Formula; System; Theory; Remark; Transition-state energy (relative to the separated reactants) [eV]; Activation barrier (from the adsorbed state) [eV]; Shift of the transition-state energy by the inhibitor (inhibited less uninhibited surface, each at its best site) [eV]
pristine W(110); "reaction MoCl5 → MoCl4* + Cl* at a full inhibitor layer of diethyl disulfide (bound by Et2S2 → 2 C2H5S*; 2.7 per nm²), less one molecule per cell,, 1.48 nm² supercell"; optB88-vdW//r2SCAN+rVV10; "not checked against measurements; from a constrained structure, not a true saddle; the inhibitors move aside, over an unknown barrier"; -5.66; 0.50; 0.34
a-HfO2 slab with 6.7 surface OH per nm²; "reaction HfCl4 → HfCl3* + Cl* at a full inhibitor layer of aniline (bound by aniline + OH* → C6H6N* + H2O; 4.2 per nm²), 1.19 nm² supercell"; ωB97M-V//r2SCAN+rVV10; "not checked against measurements; an unconfirmed saddle; one patch of a glass that a learned potential made; other bonds change too"; 0.99; 1.68; 3.53